gaseous ZrF3(thf), name: trifluoro(tetrahydrofuran)zirconium by ωB97M-V//ωB97X-D3(BJ) (remark: not checked against measurements) → electron affinity E(optimized neutral) − E(optimized anion) 0.38 eV
gaseous ZnS, name: zinc monosulfide by r2SCAN-D4//ωB97X-D3(BJ) (remark: this method's mean absolute error is over its lab check's limit) → electron affinity E(optimized neutral) − E(optimized anion) 2.49 eV
gaseous RhCp(NCMe), name: (acetonitrile)(cyclopentadienyl)rhodium by ωB97M-V//ωB97X-D3(BJ) (remark: not checked against measurements; spin-contaminated) → electron affinity E(optimized neutral) − E(optimized anion) 0.31 eV, vertical detachment energy of the anion 1.27 eV
gaseous Nb(O)Me, name: methyloxoniobium by B2GP-PLYP-D3(BJ)//ωB97X-D3(BJ) (remark: not checked against measurements; a ground state's spin is unsure) → electron affinity E(optimized neutral) − E(optimized anion) 0.89 eV, vertical detachment energy of the anion 1.02 eV
gaseous Al(tBu)Cl2, name: (tert-butyl)dichloroaluminium by PBE0-D3(BJ)//ωB97X-D3(BJ) (remark: not checked against measurements) → electron affinity E(optimized neutral) − E(optimized anion) 1.05 eV, vertical detachment energy of the anion 2.03 eV
gaseous PH2F, name: fluorophosphine by ωB97M-V//ωB97X-D3(BJ) (remark: not checked against measurements; the ion is at best metastable) → electron affinity E(optimized neutral) − E(optimized anion) -0.46 eV, vertical detachment energy of the anion 0.71 eV
gaseous SiMe2F, name: fluorodimethylsilicon by CCSD(T)//ωB97X-D3(BJ) → electron affinity E(optimized neutral) − E(optimized anion) 1.18 eV
gaseous AlHCl2, name: dichlorohydridoaluminium by ωB97M-V//ωB97X-D3(BJ) (remark: not checked against measurements) → electron affinity E(optimized neutral) − E(optimized anion) 0.82 eV, vertical detachment energy of the anion 1.90 eV
gaseous HfF3(PH3), name: trifluoro(phosphine)hafnium by ωB97M-V//ωB97X-D3(BJ) (remark: not checked against measurements) → adiabatic EA (anion relaxes to weakly associated fragments) 1.03 eV
gaseous TiCpBr, name: bromo(cyclopentadienyl)titanium by ωB97M-V//ωB97X-D3(BJ) (remark: not checked against measurements; a ground state's spin is unsure) → electron affinity E(optimized neutral) − E(optimized anion) 0.54 eV, vertical detachment energy of the anion 0.56 eV
gaseous Mg(vinyl), name: vinylmagnesium by ωB97M-V//ωB97X-D3(BJ) (remark: not checked against measurements) → electron affinity E(optimized neutral) − E(optimized anion) 1.01 eV
gaseous CF3CH=CHF, name: (E)-1,3,3,3-tetrafluoropropene by B2GP-PLYP-D3(BJ)//ωB97X-D3(BJ) (remark: the ion is at best metastable) → electron affinity E(optimized neutral) − E(optimized anion) -0.39 eV
gaseous OsMe, name: methylosmium by ωB97M-V//ωB97X-D3(BJ) (remark: not checked against measurements; a ground state's spin is unsure) → electron affinity E(optimized neutral) − E(optimized anion) 0.94 eV, vertical detachment energy of the anion 0.97 eV
gaseous CF3OO, name: trifluoromethylperoxyl radical by ωB97M-V//ωB97X-D3(BJ) → electron affinity E(optimized neutral) − E(optimized anion) 2.41 eV
gaseous CH2CFCH2 by ωB97M-V//ωB97X-D3(BJ) (remark: not checked against measurements) → electron affinity E(optimized neutral) − E(optimized anion) 0.89 eV
gaseous S3, name: trisulfur by B2GP-PLYP-D3(BJ)//ωB97X-D3(BJ) → electron affinity E(optimized neutral) − E(optimized anion) 2.38 eV
gaseous SiH2(NHMe2), name: (dimethylamine)dihydridosilicon by PBE0-D3(BJ)//ωB97X-D3(BJ) (remark: not checked against measurements; the ion is at best metastable; a dipole-bound anion wouldn't show in this basis) → adiabatic EA (anion relaxes to weakly associated fragments) 0.09 eV
gaseous CF3CFC(O)CF3 by ωB97M-V//ωB97X-D3(BJ) (remark: not checked against measurements) → electron affinity E(optimized neutral) − E(optimized anion) 3.22 eV
gaseous SnMe(NH2)3, name: triamido(methyl)tin by CCSD(T)//ωB97X-D3(BJ) (remark: not checked against measurements; the ion is at best metastable) → electron affinity E(optimized neutral) − E(optimized anion) -0.16 eV, vertical detachment energy of the anion 1.01 eV
gaseous IrMeCl3, name: trichloro(methyl)iridium by B2GP-PLYP-D3(BJ)//ωB97X-D3(BJ) (remark: not checked against measurements; a ground state's spin is unsure) → electron affinity E(optimized neutral) − E(optimized anion) 3.32 eV, vertical detachment energy of the anion 3.55 eV
gaseous CF3CHFCHF by ωB97M-V//ωB97X-D3(BJ) (remark: not checked against measurements) → EA (adiabatic, to the rearranged anion) 2.69 eV
gaseous BH(tBu), name: (tert-butyl)hydridoboron by ωB97M-V//ωB97X-D3(BJ) (remark: not checked against measurements; a ground state's spin is unsure) → electron affinity E(optimized neutral) − E(optimized anion) 0.29 eV
gaseous AlMe(OH)2, name: dihydroxo(methyl)aluminium by PBE0-D3(BJ)//ωB97X-D3(BJ) (remark: not checked against measurements; the ion is at best metastable) → electron affinity E(optimized neutral) − E(optimized anion) 0.01 eV, vertical detachment energy of the anion 0.78 eV
gaseous Ni(C2H4)(CO), name: carbonyl(ethylene)nickel by ωB97M-V//ωB97X-D3(BJ) (remark: not checked against measurements; the double hybrid and the other functionals disagree) → electron affinity E(optimized neutral) − E(optimized anion) 0.36 eV, vertical detachment energy of the anion 0.61 eV